Q: What does hybrid DFT (HSE06) give for ZnCd3Ga2N2O4 (space group P1)?
A: The mass density is 6.367 g/cc, the mean nearest-neighbor separation is 1.979 angstrom, the cell length a is 5.474 angstrom, the unit-cell parameter b is 5.872 angstrom, the c-axis lattice parameter is 5.899 angstrom and the average bond length from Zn to its 4 closest atoms is 2.032 angstrom.

Q: What does DFT (r2SCAN) give for Ta3VPd4 (space group No. 107)?
A: The mass density is 13.28 g/cc, the mean nearest-neighbor separation is 2.665 angstrom, the cell length a is 4.597 angstrom, the c-axis lattice parameter is 12.06 angstrom, the average bond length from Ta to its 14 closest atoms is 2.941 angstrom and the average bond length from V to its 14 closest atoms is 2.931 angstrom.

Task: estimate the DFT (r2SCAN) result for Hf2AgAuCu8 (space group No. 115).
Answer: mass density 11.87 g/cc, mean nearest-neighbor separation 2.569 angstrom, average bond length from Au to its 16 closest atoms 2.889 angstrom and average bond length from Ag to its 16 closest atoms 2.889 angstrom

Q: What does DFT (r2SCAN) give for In2Cu2Hf2Se5S (space group No. 6)?
A: The mass density is 6.573 g/cc, the mean nearest-neighbor separation is 2.615 angstrom, the cell length a is 8.737 angstrom, the unit-cell parameter b is 3.807 angstrom, the c-axis lattice parameter is 9.250 angstrom and the angle β between the conventional lattice vectors a and c is 110.5 deg.

Q: What does hybrid DFT (HSE06) give for BaCaAl4O8 (space group No. 6)?
A: The mass density is 4.354 g/cc, the mean nearest-neighbor separation is 1.965 angstrom, the cell length a is 5.632 angstrom, the unit-cell parameter b is 3.829 angstrom, the c-axis lattice parameter is 7.452 angstrom and the angle β between the conventional lattice vectors a and c is 101.2 deg.

Q: What does hybrid DFT (HSE06) give for Sc4Cu3AgO8 (space group No. 166)?
A: The mass density is 4.785 g/cc, the mean nearest-neighbor separation is 1.943 angstrom, the cell length a is 6.460 angstrom, the c-axis lattice parameter is 17.47 angstrom, the average bond length from Cu to its 2 closest atoms is 1.857 angstrom and the average bond length from Ag to its 2 closest atoms is 2.010 angstrom.

Q: What does DFT (r2SCAN) give for Ca2MgHf9N3 (space group No. 164)?
A: The mass density is 10.38 g/cc, the mean nearest-neighbor separation is 2.451 angstrom, the cell length a is 6.416 angstrom, the c-axis lattice parameter is 7.865 angstrom, the average bond length from Mg to its 12 closest atoms is 3.182 angstrom and the average bond length from Ca to its 12 closest atoms is 3.224 angstrom.

Q: What does DFT (r2SCAN) give for Hf4Co2SnSb (space group No. 2)?
A: The mass density is 11.51 g/cc, the mean nearest-neighbor separation is 2.587 angstrom, the cell length a is 6.766 angstrom, the unit-cell parameter b is 6.767 angstrom, the c-axis lattice parameter is 8.107 angstrom and the average bond length from Sn to its 9 closest atoms is 2.905 angstrom.